Computed values

We ran hybrid DFT (HSE06) on a Sn-for-Si substitution (SnSi) in sinoite (Si₂N₂O) (charge -1, spin 1/2, about C1 symmetry, nucleus: Sn with 1 O at 2.02 Å and 3 N at 2.05 to 2.11 Å, part of the defect and with the most spin) (remark: this charge is never the stable one) and found that its spin density integrated over the atom's Voronoi cell is 0.441 electrons, its s-projected spin magnetization within the atom's PAW sphere is 0.267 electrons, its atomic p spin population ρ_p (PAW sphere) is 0.086 electrons, its d-orbital spin population in the atom's PAW sphere is 0.027 electrons and its f-orbital spin population in the atom's PAW sphere is 0.013 electrons. We ran DD-PBE0 on HSE06 geometries on interstitial Ta (Taᵢ) in 4H-SiC (4H polytype, charge 0, spin 1/2, about C3v symmetry, nucleus: Si with 4 C at 1.78 to 2.01 Å and 1 Ta at 2.25 Å, 2.25 Å from the atom with the most spin, mean of 3 alike) and found that its spin density integrated over the atom's Voronoi cell is 0.023 electrons.